{"compound": "amorphous InGaZnO₄ with a low mass density of 5.24 g cm⁻³", "system": "O atom (bonded to 1 Ga and 3 Zn; 3.49 Å from the defect) at interstitial H (charge +1; as a hydroxyl; nearest metals Ga at 2.3 Å, Zn at 2.6 Å, In at 2.6 Å, Zn at 3.1 Å and Zn at 3.4 Å)", "method": "HSE06 on r2SCAN geometries", "remark": "such values missed their lab check; a learned potential made the glass", "quadrupole coupling C_Q of ¹⁷O [MHz]": 2.75}